First-principles data

## ScCu2Ge2 [P4/nmm]
r²SCAN results
reflectance at 450 nm: 57 %
reflectance at 550 nm: 59 %
reflectance at 633 nm: 63 %
reflectance at 650 nm: 63 %

## Pt2AgIn2 [P4/mbm]
r²SCAN results
reflectance at 450 nm: 57 %
reflectance at 550 nm: 62 %
reflectance at 633 nm: 66 %
reflectance at 650 nm: 66 %

## Cr6AlSi [Pm-3]
r²SCAN results
reflectance at 450 nm: 57 %
reflectance at 550 nm: 54 %
reflectance at 633 nm: 56 %
reflectance at 650 nm: 57 %

## Sr2Mg2Pd [C2/c]
r²SCAN results
reflectance at 450 nm: 52 %
reflectance at 550 nm: 64 %
reflectance at 633 nm: 70 %
reflectance at 650 nm: 70 %

## Ca$_{3}$Ga$_{7}$Pd$_{2}$ [R$\bar{3}$m]
r²SCAN results
reflectance at 450 nm: 51 %
reflectance at 550 nm: 60 %
reflectance at 633 nm: 64 %
reflectance at 650 nm: 66 %

## Al$_{6}$AuCa [P4/mmm]
r²SCAN results
reflectance at 450 nm: 61 %
reflectance at 550 nm: 59 %
reflectance at 633 nm: 52 %
reflectance at 650 nm: 52 %

## Sc2CrAgC [P4/mmm]
r²SCAN results
reflectance at 450 nm: 45 %
reflectance at 550 nm: 44 %
reflectance at 633 nm: 43 %
reflectance at 650 nm: 43 %

## AuCu3-type YIn3 [Pm-3m]
r²SCAN results
reflectance at 450 nm: 70 %
reflectance at 550 nm: 74 %
reflectance at 633 nm: 72 %
reflectance at 650 nm: 71 %